DFT results

compound, case, method, remark, result
single Ta vacancy at the mixed Si/Ta-terminated Ta2Si(110) surface (CuAl2 type), "bulk-truncated surface, most stable termination", r²SCAN, not checked against measurements; a lower path may exist; this ideal face wouldn't be stable in equilibrium, "ν0 across [001] from the Vineyard formula 100 THz; magnitude of the imaginary frequency at the saddle point, across [001] 1.7 THz"
single La adatom on the La-terminated (331) surface of C15-Al2La, "bulk-truncated surface, most stable termination", r²SCAN, not checked against measurements; its lowest form is La on Al's site plus Al adatom; a lower path may exist; uses lower magnetic states in which it wasn't relaxed; this ideal face wouldn't be stable in equilibrium, "ν0 across [-110] from the Vineyard formula 12 THz; magnitude of the imaginary frequency at the saddle point, across [-110] 1.4 THz"
the Si adatom on Si-terminated C54 TiSi2(011), "top atoms shifted to the lowest form found in the cut's own cell, with a the shortest axis and c the longest", r²SCAN, not checked against measurements; its lowest form is Si vacancy plus 2 × Si adatom; a lower path may exist; this form of the face wouldn't be stable in equilibrium, "ν0 across [-100] from the Vineyard formula 87 THz; magnitude of the imaginary frequency at the saddle point, across [-100] 3.8 THz"
atomic La adsorbed on the Si-terminated (101) facet of LaSi2 (structure type ThSi2), bulk-terminated surface, r²SCAN, "not checked against measurements; its lowest form is Si vacancy plus Si adatom plus La adatom; a lower path may exist; a lower form of the defect may exist; another, rearranged cut of this plane is lower; this ideal face wouldn't be stable in equilibrium", "hop-rate prefactor along [010] (Vineyard, harmonic approximation) 15 THz; magnitude of the imaginary frequency at the saddle point, along [010] 1.5 THz"